{"compound": "otherwise H-passivated Si(001)-(2×1) surface", "system": "gain peak (mostly the Si-H stretch of SiH bonded to three Si) in the infrared difference spectrum (after less before, reacting groups only, field normal to the surface, 20 cm-1 line width) of the step Cl* + H* → HCl(g) (with one atom from each of two neighbouring top atoms that aren't dimerised (SiH-Cl and SiH-H); each site atom also has an outer H), cell area 2.4 nm²", "method": "r2SCAN+rVV10", "remark": "the product may have lower forms", "harmonic wavenumber [cm-1]": 2156}
{"compound": "hydroxylated α-cristobalite SiO2(101) (single silanols, 4.9 OH/nm²)", "system": "band of the bend of OH bonded to Si (mixed with the Si-O stretch of OH bonded to Si; the lower in wavenumber of 2 such; 4 modes per cell) at the reacting site before the step O-H* + SiMe3Cl → O-SiMe2Cl* + CH4, cell area 1.6 nm²", "method": "GGA-PBEsol", "remark": "such values missed their lab check in r2SCAN+rVV10", "harmonic wavenumber (intensity-weighted mean) [cm-1]": 915}